trigonal GaSbSn in P-3m1 (-1.5% uniaxial strain along [1-100]) was studied in GGA-PBEsol, where its density of states within about 0.2 eV of the Fermi level equals 0.055 states/eV per atom, its energy relative to the unstrained cell equals 1.295 meV/atom and its uniaxial stress, positive in tension equals -0.892 GPa.